DFT results

hexagonal SnCa6Sr6Si5 (space group P-6)
functional: PBEsol
calculated Eg: 0.00 eV

tetragonal Al2Co3W(110) (space group P4/mmm), 5.8 Å film
functional: HSE06
calculated Eg: 0.00 eV

tetragonal Y2Si2O7 (space group P4_32_12)
functional: HSE06
calculated Eg: 6.97 eV

monoclinic NiSiO3 (space group C2/c)
functional: r2SCAN
calculated Eg: 2.40 eV